Computed values

Compound	Symmetry	Case	Theory	Remark	γ_surf [J m-2]
WCrSi4	C2/m	(100) surface, 3.8 Å film	PBEsol	doubtful	2.61